DFT results

- short-circuited TiN(111)/Hf₀.₅Zr₀.₅O₂(001)/TiN(111) capacitor with a polar Pca2_1 film and N-terminated electrodes, 8 cation planes thick, ordered alloy, rock-salt TiN strained to fit the film, abrupt single-domain model, polarization counted from cubic fluorite, with 1 O added for each outermost cation at its top interface, polarized away from the top interface: RPBE on r2SCAN+rVV10 geometries (remark: the same calculation in HSE06 missed its lab check; an electrode reconstructed; sensitive to spin) electron Schottky barrier height with polarization pointing away from the interface 3.45 eV, electron Schottky barrier height with polarization pointing toward the interface 4.01 eV, hole Schottky barrier height with polarization pointing away from the interface 0.73 eV, Schottky barrier for holes ΦBp (P toward the contact) 0.16 eV